third transition state in the aqueous cleavage of the Si-Si bond of Si(OH)3-SiH3 (a cluster model of silicon) by OH⁻, 6 further explicit waters, etchant at 1 mol/L, associative path; at this point: H transfer; ωB97M-V/SMD//B3LYP-D4; intrinsic atomic orbital (IAO) charge on the Si center: 1.90 e; leaving Si atom charge (IAO): -0.08 e